Simulation summary

reaction Rh(MeCp)(chd)* + H* → Rh(chd)* + MeCpH* on Rh(100), MeCpH: 1-methylcyclopentadiene, chd: 1,3-cyclohexadiene by optB88-vdW//rev-vdW-DF2 (remark: the same calculation in rev-vdW-DF2 missed its lab check; an adsorbed state has a lower form, perhaps behind a barrier; the path may rise further; only an estimate, as no saddle converged) => reaction barrier referenced to the separately adsorbed reactants 0.23 eV
an O vacancy with added H near the interface of amorphous HfO2 on amorphous Al2O3, 0.9 Å into the amorphous Al2O3 from interface 1 by TASK (remark: one site in one model; the passivant doesn't stay bonded at the defect; a nearby site is lower; a lower state of another sort isn't counted; includes a wider rearrangement of the stack; its depth differs with its charge; the same calculation in HSE06 missed its lab check) => +3/+1 trap level above the valence band edge of amorphous HfO<sub>2</sub> 1.63 eV
bare rutile GeO2(110), ordered monolayer of the amine C6H7N (R-NH2 → RNH2*, R = phenyl), 2.8 molecules per nm², 1 per cell by BEEF-vdW on rev-vdW-DF2 geometries (remark: this kind of calculation missed its lab check; sensitive to the slab's thickness; such changes were mostly too negative) => coating-induced work function change Δφ from the vacuum level shift under flat-band conditions -2.32 eV
amorphous Ga-Zn oxide (Ga:Zn = 5:1), Ga atom (neighbours O at 1.82, 1.82, 1.88 and 1.88 Å; nearest metal Ga at 3.03 Å; 3.62 Å from the defect) at an O vacancy holding two H (charge +1; as two H on metals; the missing O was bonded to 2 Ga and 1 Zn; nearest metals Ga at 1.8 Å, Ga at 2.2 Å, Zn at 2.3 Å, Ga at 2.9 Å and Ga at 3.2 Å) by r2SCAN meta-GGA (remark: a learned potential made the glass; the structure isn't a minimum in HSE06; this method's Ga and In couplings were 30 to 70% too small in two measured radicals; the isotropic part lacks core polarization; this form is never the stable one in HSE06) => ⁶⁹Ga isotropic HFC constant -8.4 MHz, ⁶⁹Ga hyperfine tensor eigenvalue closest to zero -7.5 MHz, ⁶⁹Ga hyperfine coupling A<sub>yy</sub> (intermediate-magnitude principal value) -8.4 MHz, ⁶⁹Ga HFC tensor principal value of greatest magnitude -9.3 MHz
product complex of the gas-phase ligand exchange Mo(N(CH3)2)4 + AlCl3 → Mo(N(CH3)2)3Cl + Al(N(CH3)2)Cl2, in the singlet electronic state by ωB97X-V (remark: spin-contaminated) => r_Al–N (bond formed during the reaction) 1.90 Å, Mayer bond index of the Al-N bond that the reaction creates 0.73
β2(2×4) GaAs (001) slab with an otherwise bare surface, reaction PH2* + H* → PH* + H2(g) (elimination from an adsorbed fragment; the group's H leaves with the other site's H) at a threefold atom at the trench's edge and the dimer atom that it bears (Ga-PH2 and As-H), slab model with a 2.55 nm² lateral cell by RPBE//r2SCAN+rVV10 (remark: not checked against measurements) => ΔE‡ 1.98 eV
the reaction MoO2I2* → MoO2I* + I* on Mo(321) precovered with 7.2 CO per nm², 1.11 nm² cell by rev-vdW-DF2 (remark: this method missed its lab check on clean surfaces' barriers; the layer rearranges into a higher form than its reference, and a lower one may exist; it may split as it lands; the saddle has no imaginary mode on a rigid slab; the surface itself rearranges) => forward activation barrier from the adsorbed reactant 0.10 eV
baddeleyite-type hafnium(IV) oxide, (Mg<sub>Hf</sub>–V<sub>O</sub>) defect complex, O site with Hf coordination number 3 and average bond distance 2.08 Å, supercell moment 0 μB for charge +2, 1 μB for charge +1 by DD-r2SCAN (remark: one charge is never the lowest (negative U)) => configuration coordinate displacement ΔQ for the +2/+1 transition 5.13 amu^½ Å, peak atomic displacement for the +2/+1 charge-state pair 0.75 Å